compound; symmetry; functional; remark; energy of mixing from AgCd2AlO4 and AgMn2AlO4 in the I-42m structure [meV/atom]
AgMnCdAlO4; I-4, No. 82; PBEsol+SOC; doubtful: it includes the strain energy of another functional's geometry; -13.50